| compound | space group | system | theory | remark | result |
|---|---|---|---|---|---|
| substitutional I on the Se site in freestanding 1T-PtSe2 monolayer | - | - | HSE06 | - | largest stable q (signed) 1 e; lowest thermodynamically stable charge state -1 e |
| amorphous SiO2 surface bearing 4.1 OH groups per nm² | - | HfCl4 adsorbed on a full inhibitor layer of (3-aminopropyl)triethoxysilane (bound by APTES + H* → SiC7H18NO2* + C2H6O; 1.4 per nm²), less one molecule per cell,, A = 1.45 nm² per cell | transition-state theory on optB88-vdW//r²SCAN+rVV10 | not checked against measurements; one patch of a glass that a learned potential made; the slab has a lower form; with estimated vibrations | Arrhenius activation energy of molecular desorption at 250 °C 1.68 eV; log10 of the rate constant for non-dissociative desorption in s⁻¹ at 150 °C -3.0; log10 of the rate constant for non-dissociative desorption in s⁻¹ at 250 °C 0.8; log10 of the rate constant for non-dissociative desorption in s⁻¹ at 350 °C 3.4 |
| the gas-phase ion-pair formation e⁻ + Sc(SiH3)Cl2 → Sc(SiH3)Cl⁺ (rearranged) + Cl⁻ + e⁻ | - | - | r²SCAN-D4//ωB97X-D3(BJ) | not checked against measurements | 0 K thermochemical threshold energy 8.17 eV |
| unmodified copper (111) | - | ordered monolayer of the phosphonic acid C11H23O3P (R-PO(OH)2 → RPO3H* + ½ H2, R = undec-10-enyl), coverage 5.21 molecules nm⁻², 2 per surface cell | BEEF-vdW on rev-vdW-DF2 geometries | this kind of calculation missed its lab check; such changes were mostly too negative | work function shift relative to the uncoated surface -0.53 eV |
| a (001) superlattice of perovskite SrTiO3 and BaTiO3 | - | 1 and 3 cation planes in turn, stress-free, space group Cm, pseudocubic axes a ≤ b | LDA | the same calculation in r2SCAN+rVV10 missed its lab check; the cell is polar, so this may be a frozen ferroelectric's response; omits the quantum motion that keeps real SrTiO3 non-polar | ω_soft (E ∥ a) 104 1/cm; ω_soft (E ∥ b) 104 1/cm; frequency of the soft mode polarized along c 119 1/cm; fractional soft-mode contribution to ε_ion along a 0.11; proportion of the ionic dielectric response along b arising from the soft phonon 0.11; relative contribution of the soft mode to the lattice dielectric constant along c 0.32 |
| antipolar orthorhombic (Pbca) ZrO2 with Ba on 6.25% of the cation sites and compensating vacancies on 3.12% of the O sites | - | stress-free, one quasi-random Zr30Ba2O62 cell | r²SCAN+rVV10 | not checked against measurements | calculated energy gap (counting any defect levels) 4.21 eV |
| YIr3 | R-3m | r2SCAN structure | HSE06 | - | vF (Fermi-surface average) 3.70 ×10⁵ m/s |
| Si(110), with one H on each top Si atom | - | etch step (*Si)(*SiH)2SiH + HCl(g) → (*SiH)2SiHCl + *SiH (HCl breaking the Si-Si back bond), 1.25 nm² cell | HSE06-D3(BJ)//r²SCAN+rVV10 with a CCSD(T) cluster correction | r2SCAN+rVV10 missed its lab check on barriers | ΔE‡ relative to the adsorbed reactants 2.49 eV; saddle-point energy relative to the separated-reactant asymptote 2.35 eV; backward barrier 2.70 eV; overall barrier height (largest energy of any state relative to any preceding state) 2.49 eV |
| interstitial hydrogen in amorphous indium gallium zinc oxide (In:Ga:Zn = 3:2:1) | - | simulation cell of 174 atoms, sample ID 8, Fermi level at the conduction band bottom, energies vs. ½H2 | DD-PBE0 | a learned potential made the glass; not checked against measurements; includes a lasting rearrangement of the glass | minimum E_form over sites (q = -1, hydroxyl next to 2 trapped electrons) -0.23 eV |
| Co–Y pair (neutral atoms, isolated) | - | lowest-energy state found, zero impact parameter, as a function of c.m. collision energy | scalar-relativistic MP2 | not checked against measurements | turning-point distance for a collision energy of 100 eV 0.991 Å; turning-point distance for a collision energy of 300 eV 0.795 Å; turning-point distance for a collision energy of 1000 eV 0.592 Å; turning-point distance for a collision energy of 3000 eV 0.4112 Å |
| gaseous BMeEt⁺ | - | singlet, cation of: ethyl(methyl)boron | ωB97X-D3(BJ) | - | Hirshfeld atomic charge of B 0.50 e; net Hirshfeld charge on the Me ligand 0.23 e; Hirshfeld (stockholder) charge of the coordinated ethyl group 0.27 e |
| SiClCH2CHCH2 adsorbed on the Si-terminated CoSi2(111) surface | - | - | RPBE//rev-vdW-DF2 | the same calculation in rev-vdW-DF2 missed its lab check | ΔE_form (ref. CH4(g), SiH4(g), HCl(g), H2(g)) 2.47 eV |
| atomic O adsorbed on fluorinated α-Al2O3(0001), with 5.1 terminal F and 5.1 bridging F per nm² | - | surface concentration 0.73E14 cm-2 | RPBE-D3//r²SCAN+rVV10 | not checked against measurements; a bond of the surface opens | E_ads (negative for stable adsorption) -1.35 eV; ΔE_ads relative to ½ O2(g) 1.54 eV |
| monoclinic Ga2O3 | - | point defect As(O), O site surrounded by 4 Ga atoms averaging 2.01 Å away, m_tot(q = +3) = 0 μB, m_tot(q = +2) = 1 μB, q = +2 not in its ground-state configuration | HSE06 | it has rearranged away from the named sites; one charge is never the lowest (negative U); from an extrapolated curve; such values missed their lab check | Franck–Condon shift dFC in charge state +2, from the geometry of charge state +3 1.65 eV; electron–phonon coupling strength (Huang–Rhys factor) in charge state +2, from the geometry of charge state +3 45 |
| CH3CH2CH2CH/Rh(111) | - | - | rev-vdW-DF2 | this method missed its lab check; some starts fell apart, so it may be short-lived | formation energy w.r.t. CH4(g) + H2(g) 2.19 eV |
| the gas-phase silylation Cu(Me-amd) + Si2H6 → Cu(SiH3) + SiH3N(C(CH3)(NCH3))(CH3) | - | Me-amd: N,N'-dimethylacetamidinate | ωB97M-V//ωB97X-D3(BJ) | not checked against measurements | enthalpy change of the reaction at 298 K -66.3 kJ mol⁻¹; Gibbs free energy of reaction at 100 °C and 1 bar -63.9 kJ mol⁻¹; Gibbs free energy of reaction at 200 °C and 1 bar -62.9 kJ mol⁻¹; Gibbs free energy of reaction at 300 °C and 1 bar -61.8 kJ mol⁻¹; Gibbs free energy of reaction at 400 °C and 1 bar -60.7 kJ mol⁻¹ |
| gas-phase ion-pair formation e⁻ + MoMeCl → MoMe⁺ + Cl⁻ + e⁻ | - | - | CCSD(T)//ωB97X-D3(BJ) | not checked against measurements | 0 K thermochemical threshold energy 7.84 eV |
| amorphous In2O3 | - | O atom (bonded to 3 In; to 4 In without the defect; 3.86 Å from the defect) at interstitial H (charge -1; as a hydroxyl; nearest metals In at 2.6 Å, In at 2.7 Å, In at 2.8 Å, In at 2.8 Å and In at 3.1 Å) | r2SCAN | not checked against measurements; a learned potential made the glass; it may ionize in a larger cell; metals trap two of the electrons, and in HSE06 such forms are almost never as stable as charge +1; includes a lasting rearrangement of the glass; without the cell's charged background, about 0.2 eV higher per unit of positive charge; with the core hole its sign may differ | initial-state contribution to the O 1s binding energy shift from the average over O atoms in the defect-free film -0.66 eV; change in the atom's initial-state O 1s binding energy on introducing the defect -0.74 eV |
| amorphous In-Ga-O with In:Ga = 3:1 | - | O atom (bonded to 2 In and 1 Ga; 3.05 Å from the defect) at an O vacancy holding one H (charge +1; as H on metal; the missing O was bonded to 3 In and 1 Ga; nearest metals Ga at 1.8 Å, In at 2.3 Å, In at 2.4 Å, In at 2.8 Å and In at 3.7 Å) | r2SCAN | such values missed their lab check; a learned potential made the glass | C_Q(¹⁷O) 4.81 MHz; η (EFG) 0.80 |
| aqueous conversion of [Ti(NH2O)(OH)3(H2O)] (roughly octahedral, singlet, ligand bound by 1 O on N and 1 amine N) to [Ti(NH2O)(OH)3(H2O)2] (pentagonal bipyramidal, singlet, ligand bound by 1 O on N and 1 amine N) | - | balanced by liquid water; ligand, in any protonation state: hydroxylamine | PBE0-D3(BJ)/SMD//B3LYP-D4 with no outer waters | not checked against measurements | change in standard Gibbs free energy at 25 °C 23.8 kJ mol⁻¹ |
| H2PO4⁻-mediated Si–O bond scission in the SiO2 model cluster Si(OSiH3)2F-OSiH3 in water | - | 3 added explicit waters, c(etchant) = 1 mol/L, along the associative path | ωB97M-V/SMD//B3LYP-D4 | this method missed its lab check; in ωB97M-V/SMD it lies below a neighboring minimum, so is no barrier from that side | G_rel of the 1st TS (forming Si–O bond, 25 °C, zero at separated reactants) 30.7 kJ mol⁻¹ |
| an O vacancy holding one H in amorphous In-Ga-Zn oxide (In:Ga:Zn = 1:3:2) | - | - | HSE06 | a learned potential made the glass; not checked against measurements; leaves out levels buried in the valence band; some of its traps are shallow in r2SCAN, and may ionise in a larger cell | site-to-site spread (SD) of the occupied defect Kohn-Sham eigenvalue, charge state -1 0.47 eV |
| amorphous In-Ga-Zn-O (In:Ga:Zn = 2:1:2) | - | In atom (neighbours O at 2.14, 2.15, 2.17, 2.24 and 2.27 Å; nearest metal Zn at 3.13 Å; 4.27 Å from the defect) at interstitial H (charge 0; as H on metal; nearest metals Zn at 1.7 Å, Ga at 3.0 Å, Zn at 3.4 Å, In at 3.4 Å and In at 3.5 Å) | HSE06 on r²SCAN geometries | a learned potential made the glass; the structure isn't a minimum in HSE06; this form is never the stable one in HSE06 | integrated s spin density within the atom's PAW sphere -0.001 electrons; np↑ − np↓ within the atomic PAW sphere 0.000 electrons; d-projected spin population within the atomic PAW sphere 0.001 electrons |
| L12-ordered Au3Cu | - | - | r2SCAN | not checked against measurements | electron-phonon interaction constant lambda 0.233; transport EPC constant λtr 0.242; logarithmically averaged phonon energy ħω_log 8.40 meV |
| CuAl2 | I4/mcm | H trapped at a vacancy of Al, H next to 2 Al | r²SCAN+rVV10 on rescaled r²SCAN geometries | not checked against measurements | binding energy of interstitial hydrogen to the vacancy excluding ZPE (positive for attraction) 0.29 eV; H–vacancy binding energy (relative to interstitial H, positive for attraction, with r2SCAN ZPE correction) 0.29 eV |
| loss of Cl⁻ from CoCl(CO) on gas-phase electron attachment to leave neutral Co(CO) | - | - | B2GP-PLYP-D3(BJ)//ωB97X-D3(BJ) | not checked against measurements | 0 K thermochemical threshold energy 1.40 eV |
| Sr2Pd | Pnma | r2SCAN structure, axes b < a < c | PBEsol | - | product of bulk resistivity and electron mean free path for current along a, with constant mean free path 43.5 ×10⁻¹⁶ Ω m²; product of bulk resistivity and electron mean free path for current along b, with constant mean free path 46.6 ×10⁻¹⁶ Ω m²; (ρ₀λ)_c, constant mean free path 36.6 ×10⁻¹⁶ Ω m²; ratio λ/⟨σ⟩ of mean free path to direction-averaged conductivity (constant λ) 41.8 ×10⁻¹⁶ Ω m² |
| gaseous AlH(NHMe) | - | name: hydrido(methylamido)aluminium | binary-encounter-Bethe (BEB) theory on Hartree-Fock orbitals with an ωB97M-V threshold | not checked against measurements | maximum total EI cross section 9.03 Å²; E(σ_max) for electron-impact ionization 64 eV |
| polar orthorhombic (Pca21) Hf0.5Zr0.5O2 with Er on 18.8% of the cation sites and compensating vacancies on 4.69% of the O sites | - | stress-free, one quasi-random Hf13Zr13Er6O61 cell, single domain, axis 1 the long one and 3 along the polarization as counted from fluorite | r2SCAN | not checked against measurements; the polar phase is strongly distorted; a more distorted form of the stress-free polar phase is lower; functionals disagree widely | d33 piezoelectric coefficient -0.9 pm/V; clamped-film piezoelectric coefficient d33,f along c -1.47 pm/V |
| tetragonal (P42/nmc) Hf0.5Zr0.5O2 with La on 12.5% of the cation sites and compensating vacancies on 3.12% of the O sites | - | clamped to the polar phase's (001) plane at 0% biaxial strain, in its own lowest orientation, one quasi-random Hf14Zr14La4O62 cell | r²SCAN+rVV10 | the tetragonal cell is distorted, and is tetragonal only on average | effective coordination number of oxygen 3.3; average first-shell bond length of O 2.163 Å |
| decomposition of chemisorbed or physisorbed Hf(NH)I to surface-bound HfNI and H on Hf/N-terminated HfN(100) | - | - | optB88-vdW//rev-vdW-DF2 | this method puts whole depositions too far uphill; the program warned about an electronic state | ΔE_rxn (species adsorbed separately) 0.32 eV |
| monoclinic HfO2 | P21/c | vacancy of Hf next to a vacancy of O, charge -1, spin 1/2, on the O site with 3 Hf at a mean 2.08 Å, about C1 symmetry, nucleus: O with 3 Hf at 2.05 to 2.15 Å, 2.59 Å from the atom with the most spin | HSE06 | this charge is never the stable one | ¹⁷O principal hyperfine coupling constant (smallest in magnitude) -4.00 MHz; ¹⁷O principal hyperfine coupling constant (middle by magnitude) -4.26 MHz; oxygen-17 hyperfine interaction tensor eigenvalue farthest from zero -26.8 MHz; core contribution to the ¹⁷O Fermi contact term 6.09 MHz |